Computed values

Formula  Space group  System  Functional  Remark  Result
reduced-density amorphous InGaZnO4 (ρ = 5.24 g cm⁻³)  -  O atom (neighbours Ga at 1.83 Å (which has 4 O), Zn at 1.97 Å (3 O), In at 2.13 Å (5 O); 3.14 Å from the defect) at an O vacancy (charge +1; the missing O was bonded to 1 In, 1 Ga and 1 Zn; nearest metals Ga at 1.5 Å, Zn at 2.0 Å, In at 2.4 Å, Zn at 3.0 Å and In at 3.6 Å)  LAK on r2SCAN geometries  not checked against measurements; a learned potential made the glass; this form is never the stable one in HSE06  ¹⁷O isotropic hyperfine coupling constant -62.4 MHz; ¹⁷O HFC tensor principal value of least magnitude -50.0 MHz; intermediate-magnitude principal value of the ¹⁷O hyperfine tensor -50.8 MHz; largest-magnitude principal value of the ¹⁷O hyperfine tensor -86.5 MHz
tetragonal (P42/nmc) HfO2 with In on 6.25% of the cation sites and compensating vacancies on 1.56% of the O sites  -  clamped to the polar phase's (111) plane at +2% biaxial strain, in its own lowest orientation, one quasi-random Hf30In2O63 cell  r2SCAN  not checked against measurements; the tetragonal cell is distorted, and is tetragonal only on average  shortest pseudocubic lattice parameter 5.094 Å; intermediate-length cell edge in the pseudocubic setting 5.116 Å; longest pseudocubic lattice parameter 5.238 Å
ZB indium monophosphide  -  indium vacancy defect, charge 0, spin 1/2, about Cs symmetry, nucleus: In with 3 P at 2.59 to 2.60 Å, with the most spin  HSE06  a lower, rearranged state exists; the state is in doubt; the isotropic part lacks core polarization  indium-115 isotropic HFC constant 3818 MHz; axial hyperfine parameter b for indium-115 (with A∥ = a + 2b) 90.3 MHz
GaN  P63mc  Sc on Ga's site at the I1 stacking fault on (0001), charge 0  PBEsol on r2SCAN geometries  not checked against measurements  ΔE_seg (site adjacent to the fault plane, nearest position, negative = segregation favored) 0.014 eV; E_seg at the most stable site near the fault, negative for binding 0.003 eV
Al-doped monoclinic ZrO2 (P21/c) with 6.25% of cation sites doped, charge-compensating O vacancies on 1.56% of O sites and uncompensated O vacancies on a further 1.56%  -  fully relaxed, single Zr30Al2O62 SQS  HSE06  not checked against measurements  mean static relative permittivity at constant strain 18.5; direction-averaged optical permittivity 4.56; lowest principal clamped static permittivity ε^S 15.8; intermediate principal low-frequency dielectric constant at constant strain, ionic plus electronic 18.9; largest principal static dielectric constant at fixed strain 20.8
amorphous Si3N4 with 4.3 NH2 and 4.3 NH per nm²  -  reaction [CH3O3S]* + MoO2Cl2 → Cl* + [CH3O3S]MoO2Cl at a full inhibitor layer of methanesulfonic acid (bound by MeSO3H + NH2* → CH3SO3* + NH3; 3.4 per nm²), 1.16 nm² cell, gas at 10 Pa  transition-state theory on ωB97M-V//r2SCAN+rVV10  not checked against measurements; from a constrained structure, not a true saddle; its edge-sharing tetrahedra may be unusually reactive; one patch of a glass that a learned potential made; the slab has a lower form; with estimated vibrations  log10 of net reaction events per site per second at 250 °C, disregarding competing reactions -15.5; log10 of net reaction events per site per second at 400 °C, disregarding competing reactions -12.2; log10 of net reaction events per site per second at 550 °C, disregarding competing reactions -10.1
bare AlN(10-10)  -  surface Al atom (bonded to 3 N, and to C of the adsorbate; 0.1 Å above the adsorbate-free surface's top heavy atom; one of 2 alike) beside reacted GaMe3 (split into CH3Ga (on Al and N) and 2 × CH3 (on Al)), coverage 1.08 per nm²  PBEsol ΔSCF on r2SCAN+rVV10 geometries  its lab check passed, but had no case like this; its calibration, in a metal, may not carry over; other products may be lower  Al 2p3/2 core ionization energy (relative to the vacuum level of the surface with no adsorbate, calibrated using one experimental peak) 77.44 eV
gas-phase protolysis Ir(MeCp)(chd) + HCl → Ir(chd)Cl + MeCpH  -  MeCpH: 1-methylcyclopentadiene, chd: 1,3-cyclohexadiene  transition-state theory with Eckart tunneling on PBE0-D3(BJ)//ωB97X-D3(BJ)  the same calculation in ωB97M-V missed its lab check on rates  log10 of the bimolecular rate constant in cm³/(molecule·s) at 100 °C (high-pressure limit) -28.7; log10 of the bimolecular rate constant in cm³/(molecule·s) at 200 °C (high-pressure limit) -25.5; log10 of the bimolecular rate constant in cm³/(molecule·s) at 300 °C (high-pressure limit) -23.4; log10 of the bimolecular rate constant in cm³/(molecule·s) at 400 °C (high-pressure limit) -21.9